{"formula": "Zr₃RhIn₃Ge₂ (zirconium rhodium indium germanide)", "sg": "#189", "xc": "r²SCAN", "formation energy [eV per atom]": -0.51}
{"formula": "lithium indium sulfide", "sg": "#31", "xc": "HSE", "remark": "doubtful: it includes the strain energy of another functional's geometry", "formation energy [eV per atom]": -0.99}
{"formula": "Sc₄PtIr₃ intermetallic", "sg": "#139", "xc": "HSE", "remark": "doubtful: it includes the strain energy of another functional's geometry", "formation energy [eV per atom]": -1.25}
{"formula": "Pb3SnS3Se", "sg": "R3m", "xc": "BEEF-vdW", "remark": "doubtful: it includes the strain energy of another functional's geometry", "formation energy [eV per atom]": -0.55}
{"formula": "Ge₃Sb₂S₆", "sg": "#160", "xc": "LDA", "remark": "doubtful: it includes the strain energy of another functional's geometry", "formation energy [eV per atom]": -0.29}
{"formula": "PtSe₆Br₂", "sg": "#2", "xc": "optB88-vdW", "formation energy [eV per atom]": -0.19}
{"formula": "TaAl₂ intermetallic", "sg": "#129", "xc": "r²SCAN+SOC", "formation energy [eV per atom]": 0.26}
{"formula": "magnesium acetylide", "sg": "#136", "expt.": "formation enthalpy 21 kcal/mol (298 K)", "xc": "HSE", "remark": "doubtful: it includes the strain energy of another functional's geometry", "formation energy [eV per atom]": 0.37}
{"formula": "Ag₃NO₃Se", "sg": "#161", "xc": "GGA-PBEsol", "formation energy [eV per atom]": -0.03}
{"formula": "In2Al2NAs3", "sg": "Cm", "xc": "PET-OMat-S+D3(BJ) (machine-learned potential)", "formation energy [eV per atom]": -0.21}
{"formula": "BaCu₃B₂ (barium copper boride)", "sg": "#191", "xc": "r²SCAN", "formation energy [eV per atom]": 0.34}
{"formula": "Ba₂MgBi₂ intermetallic", "sg": "#36", "xc": "r²SCAN", "formation energy [eV per atom]": -1.02}
{"formula": "ordered Sn₀.₆₂₅Si₀.₃₇₅", "sg": "#6", "xc": "HSE", "formation energy [eV per atom]": 0.15}
{"formula": "Mg2Al2Se3Te2", "sg": "P-3m1", "xc": "PET-OMAD-S+D3(BJ) (machine-learned potential)", "formation energy [eV per atom]": -0.82}
{"formula": "ordered PdTe₁.₇₅Se₀.₂₅", "sg": "#156", "xc": "PET-OMAD-S (machine-learned potential)", "formation energy [eV per atom]": -0.33}
{"formula": "Sn₅S₂Se₂Te", "sg": "#160", "xc": "PET-OMat-S (machine-learned potential)", "formation energy [eV per atom]": -0.40}